Simulation summary

With r2SCAN meta-GGA, we obtain for the (210) surface plane of Ti5RhSb2 (titanium rhodium antimonide) in I4/mcm a work function of 4.03 eV.